Compound, Symmetry, Functional, Lowest optical phonon frequency at Γ (imaginary shown as negative) [cm-1]
monoclinic Ca2Ge2PAs3, No. 5, PET-OMAD-S (machine-learned potential), 55.71